First-principles data

LC-ωPBE-D3(BJ)/SMD//B3LYP-D4 predicts that the reaction in which aqueous H2O2 oxidizes the silicon–silicon bond of the Si(OH)3-Si(GeH3)3 cluster model for SiGe (stepwise oxidative pathway, 1 M etchant, 3 added explicit waters) (remark: this method missed its lab check; the change with temperature is unreliable) has a log10 of the Eyring rate per bond in s⁻¹ (80 °C, 1 mol/L of etchant) of -6.5.

ωB97M-V/C-PCM//B3LYP-D4 gives the aqueous cleavage of the Mo-N bond of MoO2(OH)-NHMoO2OH (a cluster model of the oxidised surface of a nitride of Mo) by F⁻ (3 further explicit waters, etchant at 1 mol/L, a path on which the metal first binds the new group) (remark: this method missed its lab check; the change with temperature is unreliable; the metal has fewer neighbors than in many solids, so may react far more easily than its film; the metal may hold too few waters; ωB97M-V's barriers on metals are below measured ones; forms with a further bridge, which can be much lower, were left out) a log10 of the Eyring rate per bond in s⁻¹ (80 °C, 1 mol/L of etchant) of 7.6.

LC-ωPBE-D3(BJ)/SMD//B3LYP-D4 predicts that the oxidative attack of aqueous H2O2, accompanied by the F⁻ ion, on the Ge–Si bond of the SiGe model cluster GeH2(OH)-SiH3 (stepwise oxidation by 1 molar preassociated etchant with 3 added explicit waters) (remark: this method missed its lab check; the change with temperature is unreliable; ωB97M-V's barriers for Ge and SiGe are far above those from measured etch rates) has a log10 of the Eyring rate per bond in s⁻¹ (80 °C, 1 mol/L of preassociated etchant) of -3.9.

r²SCAN-D4/SMD//B3LYP-D4 gives the reaction of H3O⁺(aq) with the WO3 model cluster WO2(OH)-OWO2OH that hydrolyzes the W–O bond (no further explicit solvent waters, etchant at 1 M, hydrolysis pathway) (remark: this method missed its lab check; the change with temperature is unreliable; rough, as its top isn't a saddle; the metal has fewer neighbors than in many solids, so may react far more easily than its film; the metal may hold too few waters; with so few waters the barrier may be far off; ωB97M-V's barriers on metals are below measured ones; forms with a further bridge, which can be much lower, were left out) a log10 of the Eyring rate per bond in s⁻¹ (80 °C, 1 mol/L of etchant) of 7.4 and a log10 of the Eyring rate per bond in s⁻¹ (160 °C, 1 mol/L of etchant) of 8.3.

ωB97M-V/C-PCM//B3LYP-D4 predicts that Ge(SiH3)(OH)2–SiH3 + H2O (aqueous Ge–Si cleavage, SiGe cluster model) (in neat water with 6 additional explicit waters, direct route without adduct formation) (remark: this method missed its lab check; the change with temperature is unreliable; ωB97M-V's barriers for Ge and SiGe are far above those from measured etch rates) has a log10 of the Eyring rate per bond in s⁻¹ (80 °C, in pure water) of -12.0 and a log10 of the Eyring rate per bond in s⁻¹ (160 °C, in pure water) of -9.3.

r²SCAN-D4/SMD//B3LYP-D4 predicts that wet-chemical oxidation of the Si-C bond of Si(OH)2F-CH3 (low-k organosilicate cluster model) by aqueous HO2⁻ (stepwise oxidative pathway, 1 M etchant, 3 added explicit waters) (remark: this method missed its lab check; the change with temperature is unreliable) has a log10 of the Eyring rate per bond in s⁻¹ (80 °C, 1 mol/L of etchant) of 2.8.

LC-ωPBE-D3(BJ)/SMD//B3LYP-D4 gives the aqueous cleavage of the Sc-O bond of Sc(OH)F(H2O)-OSc(OH)2(H2O) (a cluster model of Sc2O3) by H2O2 (keeping its O-O bond) (3 further explicit waters, etchant at 1 mol/L, a path on which the metal first binds the new group) (remark: this method missed its lab check; the change with temperature is unreliable; the metal has fewer neighbors than in many solids, so may react far more easily than its film; the metal may hold too few waters; ωB97M-V's barriers on metals are below measured ones; forms with a further bridge, which can be much lower, were left out) a log10 of the Eyring rate per bond in s⁻¹ (80 °C, 1 mol/L of etchant) of 6.5.

LC-ωPBE-D3(BJ)/SMD//B3LYP-D4 gives the oxidative attack of aqueous H2O2, accompanied by the F⁻ ion, on the Ge–Si bond of the SiGe model cluster Ge(SiH3)3-SiH3 (stepwise oxidation by 1 molar preassociated etchant with 3 added explicit waters) (remark: this method missed its lab check; the change with temperature is unreliable; ωB97M-V's barriers for Ge and SiGe are far above those from measured etch rates) a log10 of the Eyring rate per bond in s⁻¹ (80 °C, 1 mol/L of preassociated etchant) of -6.8.